Formula & Case & Functional & Remark & Result \\
\hline
F-43m InAs containing 5.6×10²⁰ cm⁻³ of Ge_As defects (3.12% of As sites) & neutral impurity centers of point symmetry -43m, periodically repeated, lattice vectors from the r2SCAN+rVV10 pristine crystal & r²SCAN & not checked against measurements & average bond length around Ge 2.586 Å; Ge offset from the regular lattice position 0.00 Å; average distance from the original host atom to its nearest neighbors before substitution 2.634 Å \\
heavily germanium-doped GaN (P63mc, 2.78% of the nitrogen replaced, 1.2×10²¹ dopant atoms/cm³) & ordered neutral dopants, r2SCAN lattice parameters of the pristine host, site symmetry 3m & r²SCAN & not checked against measurements & average bond length around Ge 2.237 Å; shortest nearest-neighbour bond length at the germanium atom 2.224 Å; maximum Ge–ligand bond length 2.242 Å; Ge offset from the regular lattice position 0.08 Å; supercell magnetic moment per dopant atom 0.84 μB; average distance from the original host atom to its nearest neighbors before substitution 1.948 Å \\
heavily germanium-doped ZnO (P63mc, 2.78% of the zinc replaced, 1.2×10²¹ dopant atoms/cm³) & ordered neutral dopants, r2SCAN lattice parameters of the pristine host, site symmetry 3m & r²SCAN & not checked against measurements & average bond length around Ge 1.819 Å; shortest nearest-neighbour bond length at the germanium atom 1.818 Å; maximum Ge–ligand bond length 1.820 Å; Ge offset from the regular lattice position 0.00 Å; average distance from the original host atom to its nearest neighbors before substitution 1.973 Å \\